Computed values

## NaGeB3 [R-3m, #166]
DD-r2SCANH with spin-orbit coupling results
calculated band gap Eg: 3.5 eV

## Cd2MgGeTe2Se2 [P3m1, #156]
MPB, on r2SCAN+rVV10 with the gap of HSE06 results
smallest centre-to-centre separation of a waveguide pair at λ = 1550 nm: 893 nm

## La3TeI7 [P3m1, #156], (10-10) slab
r2SCAN+rVV10 results
surface formation energy: 0.3 J/m2

## UCaF6 [P31m, #157]
r2SCAN+U results
formation energy: -4.1 eV per atom

## Cu3GeS4 [Pmn2_1, #31], (230) slab
r2SCAN+rVV10 results
vacuum work function: 5.6 eV

## tetragonal scheelite NbLuO4
DFT-HSE06 results
calculated direct band gap: 5.44 eV

## Mo5Sc4C9 [P-6m2, #187]
DFT-r2SCAN results
phonon-limited resistivity at 300 K along the most conductive direction (r2SCAN): 73.30 micro-ohm cm
resistivity ratio of the least conductive to the most conductive direction at the r2SCAN level: 4.10
phonon contribution to the resistivity at 77 K (Ziman formula, r2SCAN meta-GGA): 11.13 micro-ohm cm
temperature coefficient of resistivity (TCR) due to electron-phonon scattering at 300 K, calculated with r2SCAN: 0.426 % per K
Drude relaxation time at 300 K (r2SCAN): 3.3 fs
plasma energy ħω_p (r2SCAN): 3.87 eV

## LaGaN2 [P21/c]
r2SCAN with the gap of HSE06, with independent particles results
n_max at 532 nm: 2.70

## Pt4Cu2SiB2S10 [P222_1, #17]
DFT-r2SCAN results
elastic shear modulus: 43 GPa
Young's modulus: 114 GPa

## CdBa2Se3 [Pnma, #62], temperature: 300
Boltzmann equation in r2SCAN+rVV10 results
orientation-averaged phonon thermal conductivity at 300 K from r²SCAN Boltzmann transport calculations: 1.40 W/(m·K)
κ_lat along the lowest-conductivity axis (T = 300 K, BTE, r²SCAN): 1.05 W/(m·K)
ratio of maximum to minimum directional lattice thermal conductivity at 300 K from the Boltzmann transport equation with the r2SCAN functional: 1.83
mode-averaged phonon linewidth normalized by frequency at 300 K in r2SCAN with van der Waals corrections: 1.8 %
coherence fraction κC/(κP + κC) at 300 K in vdW-corrected r2SCAN: 10 %

## Cu2GeO3 [C2/c], temperature: 300
DFT-r2SCAN results
maximum directional lattice thermal conductivity at 300 K from the Boltzmann transport equation with r2SCAN: 11.34 W/(m·K)
isotopically pure average lattice thermal conductivity at 300 K (r2SCAN, BTE): 8.73 W/(m·K)
four-phonon scattering fraction for heat-carrying modes at 300 K from the Boltzmann transport equation with r2SCAN: 14.1 %
MFP below which phonons contribute 50% of κ_lat at 300 K (r²SCAN, BTE): 51.6 nm
BTE-calculated LTC along the a axis at 300 K using r2SCAN: 10.75 W/(m·K)
lattice thermal cond. κ_latt ∥ b (T = 300 K, r2SCAN, Boltzmann eq.): 9.52 W/(m·K)

## PbCs2Te4 [Pnma, #62], (100) slab
r2SCAN+rVV10 results
surface formation energy: 0.2 J/m2

## RhLa2Si3 [P6/mmm, #191]
r2SCAN, from the optical spectrum results
plasma frequency of the Drude term: 2.66 eV

## TaLaO4 [P2_1/c, #14]
DFT-r2SCAN results
elastic shear modulus: 66 GPa
Young's modulus: 172 GPa

## TlPd2Fe6LaSb24 [P2, #3]
DFT-PBEsol results
formation energy: -0.3 eV per atom

## Cr2BaSi2O7 [Pnma, #62], temperature: 600
r2SCAN+U results
remark: without scattering by spins
largest principal value of the r2SCAN+U BTE lattice thermal conductivity tensor at 600 K: 2.04 W/(m·K)
average lattice thermal conductivity of the isotopically pure crystal at 600 K (BTE, r2SCAN+U): 1.64 W/(m·K)
lattice thermal conductivity along the a axis at 600 K from the Boltzmann transport equation with r2SCAN+U: 1.12 W/(m·K)
b-axis κL at 600 K from the phonon BTE with r2SCAN+U: 2.04 W/(m·K)
lattice thermal conductivity along the c axis at 600 K (BTE, r2SCAN+U): 1.71 W/(m·K)